Computed values

| formula | case | method | remark | vacancy formation energy E_v^f (Rh) [eV] | self-interstitial formation energy E_f^SIA of Rh [eV] |
|---|---|---|---|---|---|
| Rh self-diffusion along the coincidence interface of Rh(111) with N-terminated WC-type TaN(0001) | 16:13 supercell match, relative rotation 13.9°, with the strain (1.5% and 1.5%) applied to TaN | RPBE | the same calculation in r2SCAN missed its lab check; an idealized interface | 0.13 | 4.09 |
| Rh self-diffusion along the coincidence interface of Rh(111) with N-terminated TiN(111) | 16:13 supercell match, relative rotation 13.9°, with the strain (-0.4% and -0.4%) applied to TiN | RPBE | the same calculation in r2SCAN missed its lab check; an idealized interface | 0.29 | 3.58 |